Calculations on ScYO3 [P21/m] with hybrid DFT (HSE06) yield an energy of formation of -3.50 eV/atom.
With optB88-vdW, we obtain for ordered Cs1.5K0.5AuAs [Pm, no. 6] an energy of formation of -0.56 eV/atom.
Calculations on Ag8Ge [I4/mmm, no. 139] with DFT (PBEsol) yield an energy of formation of 0.03 eV/atom.
Calculations on NbSc4Te4 [C2/m, no. 12] with vdW-DF-cx (remark: doubtful: it includes the strain energy of another functional's geometry) yield an energy of formation of -0.87 eV/atom.
With DFT (PBEsol), we obtain for Zr3CuN4 [I4/mmm, no. 139] an energy of formation of -1.36 eV/atom.
With RPA@r²SCAN, we obtain for Ca3BN3 [P4/mmm] an energy of formation of -1.15 eV/atom.
Calculations on ordered Hf0.25Ti0.75N [Pm-3m, no. 221] with DFT (PBEsol) yield an energy of formation of -1.88 eV/atom.
Calculations on ZnB2O4 (zinc metaborate) [C2/c, no. 15] with DFT (PBEsol) yield an energy of formation of -2.18 eV/atom.
With DFT-LDA, we obtain for ordered In0.5Al0.5GaO3 [Cm, no. 8] (remark: doubtful: it includes the strain energy of another functional's geometry) an energy of formation of -2.32 eV/atom.
Calculations on RuCuSrGe2 [I-4m2, no. 119] with AM05 yield an energy of formation of -0.34 eV/atom.
With hybrid DFT (HSE06), we obtain for GaPd5Y [P4/mmm, no. 123] an energy of formation of -0.91 eV/atom.
With PET-OMat-S+D3(BJ) (machine-learned potential), we obtain for HfSn2S3Se3 [P3m1, no. 156] an energy of formation of -0.80 eV/atom.
With DFT (PBEsol), we obtain for ordered HgSn0.5Si0.5As2 [I-42m, no. 121] an energy of formation of 0.04 eV/atom.
Calculations on CaCs2Cl4 [I4/mmm, no. 139] with PET-MAD-S 1.6 (machine-learned potential) yield an energy of formation of -2.54 eV/atom.
With PET-OMat-S (machine-learned potential), we obtain for AuGeSb [P2_13, no. 198] an energy of formation of -0.02 eV/atom.
Calculations on Ga3Ru2 [I4/mmm, no. 139] with hybrid DFT (HSE06) yield an energy of formation of -0.48 eV/atom.
With vdW-DF-C09, we obtain for BaNaAs [F-43m, no. 216] an energy of formation of -0.92 eV/atom.
With hybrid DFT (HSE06), we obtain for YAu5 [P6/mmm] an energy of formation of -0.38 eV/atom.
Calculations on ordered NaVBr2.5Cl0.5 [Amm2, no. 38] with DFT (PBEsol) (remark: not the ground state) yield an energy of formation of -1.15 eV/atom.
Calculations on Ag3Au [P-6m2, no. 187] with rSCAN yield an energy of formation of -0.02 eV/atom.
With hybrid DFT (HSE06), we obtain for ordered Sn0.5Si0.5As [I-42d, no. 122] an energy of formation of 0.11 eV/atom.
With MACE-MPA-0 (machine-learned potential), we obtain for Ag5La [F-43m, no. 216] an energy of formation of -0.20 eV/atom.
With DFT (r2SCAN), we obtain for IrRuSrSe6 [P312, no. 149] an energy of formation of -0.56 eV/atom.
Calculations on ScTlF6 [R-3, no. 148] with rMS-RPBEl (remark: doubtful: it includes the strain energy of another functional's geometry) yield an energy of formation of -2.67 eV/atom.